According to r²SCAN, HfSnO₄ (P3̄m1) has an average electron effective mass of 0.50 m₀.